First-principles data

DFT-r2SCAN predicts that orthorhombic BaAuGe2 (space group Cmcm, #63) has a C_abs/V of a small sphere in water (400–700 nm) of 19 μm²/μm³ and a C_abs/V of a small sphere in water (700–1350 nm) of 7.5 μm²/μm³.